First-principles data

Crystal & Case & Method & Ionization potential [eV] \\
\hline
SiO2 & (0001) film, about 7 Å thick, with Se for the outermost O & LAK & 6.79 \\